Simulation summary

PET-OMat-S (machine-learned potential) gives Ca3Cu3Ga6Sn2Si (space group #5) (at 6 GPa) a volume of 18.5 Å³/atom.
GFN1-xTB (tight binding) gives GeSn8C (space group #160) (at 1.5 GPa) a volume of 27.4 Å³/atom.
rev-vdW-DF2 predicts that La4Al3Ga (space group C2/m) has a density of states within about 0.2 eV of the Fermi level of 0.511 states/eV per atom.
MS1 gives Ca2Ni4AgSb3 (space group #115) (on the lattice of Ca2Pd4AgSb3) (remark: doubtful) a density of states within about 0.2 eV of the Fermi level of 0.618 states/eV per atom.
DFT (LDA) predicts that Pb6SSe4Te (space group #156) (remark: doubtful: it includes the strain energy of another functional's geometry) has a formation energy of -0.49 eV/atom.
DFT-PBEsol gives Ga2CrTeO8 (space group Cmmm) (on the lattice of In2CrTeO8) a density of states within about 0.4 eV of the Fermi level of 0.201 states/eV per atom, a spin polarisation near the Fermi level of 86.82 % and a largest spin moment on one atom of 2.048 μB.
SevenNet-l3i5 (machine-learned potential) predicts that Nb3W3Mo2 (space group #35) (+1% uniaxial strain along [100]) has an energy relative to the unstrained cell of 0.895 meV/atom and a uniaxial stress, positive in tension of 1.702 GPa.
DFT-r2SCAN gives In4GaP4As (space group #119) a formation energy of -0.38 eV/atom.
DFT-PBEsol gives MnNi5Ag6 (space group #71) a calculated band gap of 0.00 eV.
DFT-r2SCAN gives NbVO5 (space group P4/nmm) (+1% uniaxial strain along [001]) (remark: doubtful) an electron effective mass of 0.98 m_e.
DFT-r2SCAN gives BaSrGa4 (space group #10) a mean distance from the Ga site to its 3 nearest neighbours of 2.519 Å.
HSE03+SOC predicts that Ir2Rh4Al3Cd3 (space group #47) (on the lattice of Ir2Rh4Al3Ga3) has a density of states within about 0.4 eV of the Fermi level of 0.243 states/eV per atom.
N12 gives KInI3 (space group #148) (remark: doubtful) a mean electronic relative permittivity of 5.460 and a long-wavelength refractive index (mean over directions) of 2.337.
DFT (LDA) predicts that FeCo4Ga3 (space group #123) (remark: doubtful: it includes the strain energy of another functional's geometry) has a formation energy of -0.26 eV/atom.
HSE06+D3 gives C2Br6Zn (space group #14) (at 2 GPa) a volume of 26.3 Å³/atom.
DFT-PBEsol predicts that Ba2RuHgO6 (space group #225) has a magnetic moment of 0.20 μB/atom.